First-principles data

Within r²SCAN+rVV10, the reaction Al-O + H2 → Al-H + H-O of one molecule with one Al-O bond in Al2O3 (amorphous) (at one 1.83 Å bond picked for a low transition state and for a low product, with the attacked Al bonded to 5 O, and the leaving O to 3 Al at angles of 118° and 148° to the bond, with the molecule beside it, before it reacts) (remark: a learned potential made the glass; other bonds change too) is found to have a Bader charge of the attacked Al of 2.51 e, a Bader charge of the leaving O of -1.64 e, a Bader charge of the molecule's attacking H of -0.08 e and a Bader charge of the transferred H of 0.06 e.